HSE06 + spin-orbit coupling gives electrons in AgIn2PSe2 (space group I-4m2) an absolute Seebeck coefficient S(T = 900 K) at doping level N = 1e+18 cm⁻³ of -339 μV/K and an absolute Seebeck coefficient S(T = 900 K) at doping level N = 1e+19 cm⁻³ of -166 μV/K.
r2SCAN + spin-orbit coupling predicts that electrons in La$_2$SiO$_5$ (space group C2/c) has an absolute Seebeck coefficient S(T = 900 K) at doping level N = 1e+18 cm⁻³ of -729 μV/K, an absolute Seebeck coefficient S(T = 900 K) at doping level N = 1e+19 cm⁻³ of -531 μV/K, an absolute Seebeck coefficient S(T = 900 K) at doping level N = 1e+20 cm⁻³ of -335 μV/K and an absolute Seebeck coefficient S(T = 900 K) at doping level N = 1e+21 cm⁻³ of -154 μV/K.
r2SCAN + spin-orbit coupling predicts that electrons in SnBi$_3$Ag$_3$Se$_8$ (space group R$\bar{3}$m) (remark: The undoped crystal's own electrons and holes change the coefficient by 10 μV/K or more up to 10¹⁹ per cm³ at 300 K, up to 10²⁰ at 600 K and up to 10²⁰ at 900 K, and the second set's often at heavier doping and lower temperature too. Those values, of which some even have their sign reversed, hang on the gap, and on giving electrons and holes the same relaxation time. r2SCAN usually makes a gap too narrow. HSE06 gives these bands a gap of 0.45 eV) has an absolute Seebeck coefficient S(T = 900 K) at doping level N = 1e+18 cm⁻³ of 94 μV/K, an absolute Seebeck coefficient S(T = 900 K) at doping level N = 1e+19 cm⁻³ of 78 μV/K, an absolute Seebeck coefficient S(T = 900 K) at doping level N = 1e+20 cm⁻³ of -65 μV/K and an absolute Seebeck coefficient S(T = 900 K) at doping level N = 1e+21 cm⁻³ of -84 μV/K.
r2SCAN + spin-orbit coupling gives holes in CaZnSbF (space group P4/nmm) (remark: The undoped crystal's own electrons and holes change the coefficient by 10 μV/K or more up to 10¹⁹ per cm³ at 600 K and up to 10¹⁹ at 900 K, and the second set's often at heavier doping and lower temperature too. Those values, of which some even have their sign reversed, hang on the gap, and on giving electrons and holes the same relaxation time. r2SCAN usually makes a gap too narrow. HSE06 gives these bands a gap of 0.76 eV) an absolute Seebeck coefficient S(T = 900 K) at doping level N = 1e+18 cm⁻³ of -32 μV/K, an absolute Seebeck coefficient S(T = 900 K) at doping level N = 1e+19 cm⁻³ of 161 μV/K, an absolute Seebeck coefficient S(T = 900 K) at doping level N = 1e+20 cm⁻³ of 299 μV/K and an absolute Seebeck coefficient S(T = 900 K) at doping level N = 1e+21 cm⁻³ of 124 μV/K.
r2SCAN + spin-orbit coupling gives electrons in InRh$_2$Ta$_2$Sb (space group I$\bar{4}$2d) (remark: The undoped crystal's own electrons and holes change the coefficient by 10 μV/K or more up to 10¹⁸ per cm³ at 900 K, and the second set's often at heavier doping and lower temperature too. Those values hang on the gap, and on giving electrons and holes the same relaxation time. HSE06 gives these bands a gap of 1.21 eV) an absolute Seebeck coefficient S(T = 900 K) at doping level N = 1e+18 cm⁻³ of -432 μV/K, an absolute Seebeck coefficient S(T = 900 K) at doping level N = 1e+19 cm⁻³ of -435 μV/K, an absolute Seebeck coefficient S(T = 900 K) at doping level N = 1e+20 cm⁻³ of -249 μV/K and an absolute Seebeck coefficient S(T = 900 K) at doping level N = 1e+21 cm⁻³ of -101 μV/K.
r2SCAN + spin-orbit coupling predicts that electrons in Sc$_2$SiO$_7$C (space group P$\bar{1}$) has an absolute Seebeck coefficient S(T = 900 K) at doping level N = 1e+18 cm⁻³ of -796 μV/K, an absolute Seebeck coefficient S(T = 900 K) at doping level N = 1e+19 cm⁻³ of -597 μV/K, an absolute Seebeck coefficient S(T = 900 K) at doping level N = 1e+20 cm⁻³ of -399 μV/K and an absolute Seebeck coefficient S(T = 900 K) at doping level N = 1e+21 cm⁻³ of -199 μV/K.
HSE06 + spin-orbit coupling predicts that electrons in Ca$_2$SrO$_3$ (space group P$\bar{3}$m1) has an absolute Seebeck coefficient S(T = 900 K) at doping level N = 1e+18 cm⁻³ of -665 μV/K, an absolute Seebeck coefficient S(T = 900 K) at doping level N = 1e+19 cm⁻³ of -467 μV/K, an absolute Seebeck coefficient S(T = 900 K) at doping level N = 1e+20 cm⁻³ of -272 μV/K and an absolute Seebeck coefficient S(T = 900 K) at doping level N = 1e+21 cm⁻³ of -104 μV/K.
HSE06 + spin-orbit coupling gives electrons in Al$_2$InN$_3$ (space group Cc) an absolute Seebeck coefficient S(T = 900 K) at doping level N = 1e+18 cm⁻³ of -465 μV/K, an absolute Seebeck coefficient S(T = 900 K) at doping level N = 1e+19 cm⁻³ of -271 μV/K and an absolute Seebeck coefficient S(T = 900 K) at doping level N = 1e+20 cm⁻³ of -107 μV/K.